Computed values

formula & case & method & remark & result \\
\hline
polar orthorhombic (Pca21) ZrO2 with Ce on 6.25% of the cation sites & (001) film at 0% biaxial strain, one quasi-random Zr30Ce2O64 cell, single domain, axis 1 the long one and 3 along the polarization as counted from fluorite & LDA & not checked against measurements & elastic constant C11 389 GPa; elastic constant C22 389 GPa; elastic constant C33 370 GPa; elastic constant C23 136 GPa; elastic constant C13 131 GPa; elastic constant C12 165 GPa \\
wurtzite GaN with Be on 25% of the cation sites and Si on 25% of the cation sites & stress-free, one quasi-random Ga24Be12Si12N48 cell, single domain & PBEsol & not checked against measurements & elastic constant C11 367 GPa; elastic constant C12 118 GPa; elastic constant C13 94 GPa; elastic constant C33 407 GPa; elastic constant C44 108 GPa \\
wurtzite GaN with Zn on 16.7% of the cation sites and Nb on 8.33% of the cation sites & stress-free, one quasi-random Ga36Zn8Nb4N48 cell, single domain & LDA & not checked against measurements & elastic constant C11 321 GPa; elastic constant C12 138 GPa; elastic constant C13 109 GPa; elastic constant C33 345 GPa; elastic constant C44 80 GPa \\
w-GaN:Gd with Gd at 33.3% of cation sites & (0001) film, +1% epitaxial strain, one Ga$_{32}$Gd$_{16}$N$_{48}$ SQS supercell, single-domain state & PBEsol & not checked against measurements & elastic constant C11 212 GPa; elastic constant C12 113 GPa; elastic constant C13 107 GPa; elastic constant C33 202 GPa; elastic constant C44 60 GPa \\
polar orthorhombic (Pca21) ZrO2 with N on 3.12% of the anion sites and F on 3.12% of the anion sites & fully relaxed (zero stress), Zr$_{32}$O$_{60}$N$_2$F$_2$ supercell, single ferroelectric domain, Voigt axes 1 ∥ long lattice vector and 3 ∥ P counted from fluorite & r2SCAN & not checked against measurements & elastic constant C11 358 GPa; elastic constant C22 386 GPa; elastic constant C33 387 GPa; elastic constant C23 130 GPa; elastic constant C13 104 GPa; elastic constant C12 137 GPa \\
polar orthorhombic (Pca21) HfO$_2$ with Mg on 3.12% of the cation sites and compensating vacancies on 1.56% of the O sites & ε$_{biax}$ = -2%, (001) film, one Hf$_{31}$MgO$_{63}$ SQS, monodomain, axes: 1 long, 3 along P (P = 0 in fluorite) & PBEsol & not checked against measurements & elastic constant C11 439 GPa; elastic constant C22 395 GPa; elastic constant C33 418 GPa; elastic constant C23 150 GPa; elastic constant C13 141 GPa; elastic constant C12 194 GPa \\
wurtzite GaN with Sc on 16.7% of the cation sites & (0001) film at 0% biaxial strain, one quasi-random Ga40Sc8N48 cell, single domain & r2SCAN & not checked against measurements & elastic constant C11 316 GPa; elastic constant C12 136 GPa; elastic constant C13 112 GPa; elastic constant C33 309 GPa; elastic constant C44 85 GPa \\
polar orthorhombic (Pca21) ZrO2 with La on 12.5% of the cation sites and compensating vacancies on 3.12% of the O sites & (111) film at 0% biaxial strain, one quasi-random Zr28La4O62 cell, single domain, axis 1 the long one and 3 along the polarization as counted from fluorite & PBEsol & not checked against measurements; the polar phase is strongly distorted & elastic constant C11 287 GPa; elastic constant C22 362 GPa; elastic constant C33 350 GPa; elastic constant C23 131 GPa; elastic constant C13 96 GPa; elastic constant C12 118 GPa \\
w-AlN:Sc with Sc at 33.3% of cation sites & (0001) film, -3% epitaxial strain, one Al$_{32}$Sc$_{16}$N$_{48}$ SQS supercell, single-domain state & r2SCAN+rVV10 & not checked against measurements & elastic constant C11 340 GPa; elastic constant C12 171 GPa; elastic constant C13 140 GPa; elastic constant C33 294 GPa; elastic constant C44 79 GPa \\
polar orthorhombic (Pca21) HfO2 with Ti on 6.25% of the cation sites & (001) film at -1% biaxial strain, one quasi-random Hf30Ti2O64 cell, single domain, axis 1 the long one and 3 along the polarization as counted from fluorite & LDA & not checked against measurements & elastic constant C11 458 GPa; elastic constant C22 422 GPa; elastic constant C33 419 GPa; elastic constant C23 149 GPa; elastic constant C13 144 GPa; elastic constant C12 192 GPa \\
wz-GaN:Sc (25 at.% of cations) with Sc in unbroken [0001] columns & fully relaxed Ga$_{36}$Sc$_{12}$N$_{48}$ supercell, single-domain & r2SCAN & not checked against measurements & elastic constant C11 300 GPa; elastic constant C12 139 GPa; elastic constant C13 114 GPa; elastic constant C33 284 GPa; elastic constant C44 82 GPa \\
wurtzite Al$_{0.67}$Sc$_{0.33}$N alloyed with Ca and Hf at 2.08% and 2.08% of the cation sites, respectively & no applied stress, one SQS realization with cell contents Al$_{30}$Sc$_{16}$HfCaN$_{48}$, uniformly poled (one domain) & PBEsol & not checked against measurements & elastic constant C11 285 GPa; elastic constant C12 148 GPa; elastic constant C13 132 GPa; elastic constant C33 174 GPa; elastic constant C44 96 GPa \\
polar Pca21 HfO$_2$ containing 12.5 Y atoms per 100 cation sites and 3.12 compensating vacancies per 100 O sites (dopants successively filling adjacent cation sheets normal to [001]) & fully relaxed (zero stress), Hf$_{28}$Y$_4$O$_{62}$ supercell, single ferroelectric domain, Voigt axes 1 ∥ long lattice vector and 3 ∥ P counted from fluorite & LDA & not checked against measurements; a more distorted form of the stress-free polar phase is lower & elastic constant C11 391 GPa; elastic constant C22 396 GPa; elastic constant C33 389 GPa; elastic constant C23 140 GPa; elastic constant C13 129 GPa; elastic constant C12 163 GPa \\
w-GaN:Sc with Sc at 8.33% of cation sites & (0001) film, 0% epitaxial strain, one Ga$_{44}$Sc$_4$N$_{48}$ SQS supercell, single-domain state & PBEsol & not checked against measurements & elastic constant C11 320 GPa; elastic constant C12 130 GPa; elastic constant C13 103 GPa; elastic constant C33 335 GPa; elastic constant C44 85 GPa \\
wurtzite Zn$_{0.67}$Mg$_{0.33}$O with substitutional Li on 4.17% of cations, charge-compensated by O vacancies on 2.08% of the O sublattice & no applied stress, one SQS realization with cell contents Zn$_{30}$Mg$_{16}$Li$_2$O$_{47}$, uniformly poled (one domain) & PBEsol & not checked against measurements & elastic constant C11 182 GPa; elastic constant C12 106 GPa; elastic constant C13 94 GPa; elastic constant C33 169 GPa; elastic constant C44 39 GPa \\
polar orthorhombic (Pca2_1) ZrO$_2$, Y on 3.12% of cation sites, Sc on 3.12% of cation sites, compensating O vacancies on 1.56% of O sites & unstressed, one Zr$_{30}$YScO$_{63}$ special quasi-random structure, single-domain, long axis labelled 1, positive 3 along the polarization relative to the fluorite parent phase & PBEsol & not checked against measurements & elastic constant C11 350 GPa; elastic constant C22 365 GPa; elastic constant C33 362 GPa; elastic constant C23 126 GPa; elastic constant C13 113 GPa; elastic constant C12 143 GPa \\
wurtzite AlN alloyed with Ca and Ge at 25% and 25% of the cation sites, respectively & no applied stress, one SQS realization with cell contents Al$_{24}$Ca$_{12}$Ge$_{12}$N$_{48}$, uniformly poled (one domain) & r2SCAN & not checked against measurements & elastic constant C11 255 GPa; elastic constant C12 118 GPa; elastic constant C13 101 GPa; elastic constant C33 251 GPa; elastic constant C44 80 GPa \\
polar orthorhombic (Pca21) Hf0.5Zr0.5O2 with Ga on 3.12% of the cation sites and Ta on 3.12% of the cation sites & stress-free, one quasi-random Hf15Zr15GaTaO64 cell, single domain, axis 1 the long one and 3 along the polarization as counted from fluorite & PBEsol & not checked against measurements & elastic constant C11 355 GPa; elastic constant C22 379 GPa; elastic constant C33 375 GPa; elastic constant C23 126 GPa; elastic constant C13 107 GPa; elastic constant C12 137 GPa \\
wurtzite AlN with Be on 12.5% of the cation sites and compensating vacancies on 4.17% of the N sites & stress-free, one quasi-random Al42Be6N46 cell, single domain & LDA & not checked against measurements & elastic constant C11 358 GPa; elastic constant C12 135 GPa; elastic constant C13 108 GPa; elastic constant C33 332 GPa; elastic constant C44 104 GPa \\
wurtzite-type Al$_{0.75}$Sc$_{0.25}$N doped with titanium on 8.33% of the cation sites and carbon on 8.33% of the anion sites & no applied stress, one SQS realization with cell contents Al$_{32}$Sc$_{12}$Ti$_4$C$_4$N$_{44}$, uniformly poled (one domain) & r2SCAN & not checked against measurements & elastic constant C11 317 GPa; elastic constant C12 151 GPa; elastic constant C13 129 GPa; elastic constant C33 222 GPa; elastic constant C44 107 GPa \\
polar orthorhombic (Pca21) ZrO2 with Y on 6.25% of the cation sites and compensating vacancies on 1.56% of the O sites & (001) film at -2% biaxial strain, one quasi-random Zr30Y2O63 cell, single domain, axis 1 the long one and 3 along the polarization as counted from fluorite & LDA & not checked against measurements & elastic constant C11 428 GPa; elastic constant C22 387 GPa; elastic constant C33 409 GPa; elastic constant C23 151 GPa; elastic constant C13 154 GPa; elastic constant C12 210 GPa \\
wurtzite Al$_{0.75}$Sc$_{0.25}$N:Zr with 6.25% cation-site substitution and 2.08% of cation sites vacant for charge compensation & (0001) film, -2% epitaxial strain, one Al$_{32}$Sc$_{12}$Zr$_3$N$_{48}$ SQS supercell, single-domain state & PBEsol & not checked against measurements & elastic constant C11 300 GPa; elastic constant C12 164 GPa; elastic constant C13 129 GPa; elastic constant C33 220 GPa; elastic constant C44 85 GPa \\
polar orthorhombic (Pca21) ZrO$_2$ with Sc on 6.25% of the cation sites and compensating vacancies on 1.56% of the O sites & ε$_{biax}$ = -2%, (001) film, one Zr$_{30}$Sc$_2$O$_{63}$ SQS, monodomain, axes: 1 long, 3 along P (P = 0 in fluorite) & PBEsol & not checked against measurements & elastic constant C11 411 GPa; elastic constant C22 376 GPa; elastic constant C33 398 GPa; elastic constant C23 146 GPa; elastic constant C13 135 GPa; elastic constant C12 192 GPa \\
polar orthorhombic (Pca21) ZrO2 with N on 3.12% of the anion sites and compensating vacancies on 1.56% of the O sites & (001) film at 0% biaxial strain, Zr32O61N2 cell, single domain, axis 1 the long one and 3 along the polarization as counted from fluorite & LDA & not checked against measurements & elastic constant C11 398 GPa; elastic constant C22 392 GPa; elastic constant C33 389 GPa; elastic constant C23 139 GPa; elastic constant C13 132 GPa; elastic constant C12 167 GPa \\